Simulation summary

Within DFT-HSE06, the (100) surface plane of orthorhombic Rb2VCl3F [Immm] (10.5 Å film) (remark: not the ground state) is found to have a calculated band gap of 2.70 eV. The (10-10) surface of MnFeSi [P-62m] (5.5 Å film) was studied in PBEsol+DMFT, where its calculated band gap equals 0.00 eV.